Calculated properties

At the harmonic transition-state theory on rev-vdW-DF2 level, CF₃CO* → CF₂CO* + F* on Rh(211) (remark: this method missed its lab check on barriers) shows a log10 of the forward rate constant in s⁻¹ (200 °C) of 3.2, a log10 of the forward rate constant in s⁻¹ (300 °C) of 4.8, a log10 of the forward rate constant in s⁻¹ (400 °C) of 6.0 and a log10 of the backward rate constant in s⁻¹ (300 °C, per site at unit coverages) of -1.4. At the harmonic transition-state theory on optB88-vdW//rev-vdW-DF2 level, the reaction CH3Cl* → CH3* + Cl* on Si-terminated NiSi2(111) (remark: the same calculation in rev-vdW-DF2 missed its lab check on barriers) shows a log10 of the forward rate constant in s⁻¹ (200 °C) of 3.5, a log10 of the forward rate constant in s⁻¹ (300 °C) of 5.0, a log10 of the forward rate constant in s⁻¹ (400 °C) of 6.0, a log10 of the backward rate constant in s⁻¹ (300 °C, per site at unit coverages) of -12.7 and a log10 of the reaction probability per collision from the gas (300 °C) of -6.9.